[LC-ωPBE] Cu₂MnHfS₄ in I4̄2m, no. 121, -1% biaxial strain parallel to (010): largest atomic spin magnetic moment = 4.463 Bohr magnetons
[RPA@r2SCAN] CoIrAl2 in I4/mmm: heat of formation = -0.75 eV/atom
[r2SCAN meta-GGA] Lu₃NiAl₃Ge₂ in P6̄2m, no. 189: electronic DOS in a window of about ±0.2 eV centered on the Fermi energy = 0.415 states/eV per atom
[rev-vdW-DF2] MnS₂ in P6₃mc, no. 186, parallel spins: magnetization M = 0.94 μB per atom
[rVV10] Bi₂Al₂Te₃S₃ in Pm, no. 6: mh* (harmonic average over directions) = 0.406 m0
[GGA-PBEsol] W₄Mo₃ in R3̄m, no. 166: lowest zone-center optical phonon frequency (negative if imaginary) = 136.7 cm⁻¹
[HSE06+D3(BJ)] SiTe in Imma, no. 74 (remark: doubtful): calculated band gap = 0.22 eV [experimental value: SiTe (amorphous): optical gap = 1.24 eV (mobility edge to mobility edge transition, pump-probe reflectivity)]
[GAM] HfNi7 in P-6m2: magnetization M = 0.25 μB per atom
[GGA-PBEsol] NbCo₃Al₂ in P4/mmm, no. 123: electronic DOS in a window of about ±0.2 eV centered on the Fermi energy = 0.534 states/eV per atom, Hill-averaged shear modulus GH = 113.0 GPa, Hill-averaged Young's modulus = 286.6 GPa, c11 = 342.5 GPa, c12 = 126.7 GPa, c13 = 147.1 GPa
[OFR2] ZrTeS2 in Pm, +3% biaxial strain in the (001) plane: calculated band gap = 0.41 eV
[GGA-PBEsol] Ru₂CoNi₂Al₃ in R3m, no. 160, uniaxial strain ∥ [11̄00]: +3%: a-axis length = 4.172 Å, c-axis length = 20.07 Å, mass per unit volume = 7.749 g/cm^3, average distance from each atom to its closest neighbor = 2.486 Å, distance from ruthenium to the closest atom in its first coordination shell = 2.456 Å, longest Ru bond length in the first coordination shell = 2.975 Å
[r2SCAN meta-GGA] La₂Pt₄InCd₃ in P4̄m2, no. 115: R at 589 nm = 56.52 %, real part of the complex refractive index at 589 nm = 1.799, imaginary part of the refractive index at 589 nm = 2.953, real part of the complex refractive index at 193 nm = 1.191, imaginary part of the refractive index at 193 nm = 1.520
[GGA-PBEsol] Cu₆In₂BiSb in P6̄m2, no. 187: volume per atom = 17.6 Å³/atom
[HSE06 hybrid DFT] Ge3Si2C in P3m1, -3% uniaxial strain along [0001]: electronic DOS in a window of about ±0.4 eV centered on the Fermi energy = 0.055 states/eV per atom
[HISS] KU2S6 in Immm: calculated band gap = 0.00 eV
[GGA-PBEsol] CoGe₂ in C2/m, no. 12: electronic DOS in a window of about ±0.2 eV centered on the Fermi energy = 0.471 states/eV per atom
[GGA-PBEsol] Hf₃Sn in Cmcm, no. 63: electronic DOS in a window of about ±0.2 eV centered on the Fermi energy = 0.727 states/eV per atom
[GGA-PBEsol] chalcopyrite CdGeAs2 in I-42d, +1.5% biaxial strain in the (110) plane: ΔE vs. the undeformed cell = 3.827 meV per atom, average of the two in-plane principal stresses (tension taken as positive) = 1.678 GPa
[PET-OMat-S (machine-learned potential)] Au₃AgSn₃ in Cm, no. 8: volume per atom = 22.8 Å³/atom
[r2SCAN meta-GGA] Si₂GeC₃ in Cm, no. 8, +0.8% biaxial strain parallel to (100): volume per atom = 11.0 Å³/atom
[GGA-PBEsol] PrLi₂In in Fm3̄m, no. 225: bulk elastic modulus = 39 GPa
[optB88-vdW] ScCr₂Ge₂ in I4/mmm, no. 139, -1.5% biaxial strain parallel to (001): magnetization M = 0.00 μB per atom
[PET-OMAD-S (machine-learned potential)] Ba2PtCu in P21/m: Hill-averaged shear modulus GH = 15.67 GPa, Hill-averaged Young's modulus = 40.61 GPa, total energy with respect to the R3m structure = 3.07 meV per atom, isotropic Poisson ratio (VRH) = 0.296, longitudinal wave velocity of the polycrystalline aggregate = 2.662 km s⁻¹, polycrystalline transverse sound velocity = 1.434 km s⁻¹
[rev-vdW-DF2] CrS₂ in Pa3̄, no. 205: electronic DOS in a window of about ±0.4 eV centered on the Fermi energy = 0.313 states/eV per atom, DOS spin polarization near EF = -68.50 %, largest atomic spin magnetic moment = 2.336 Bohr magnetons, energy relative to the 1T phase = 19.70 meV per atom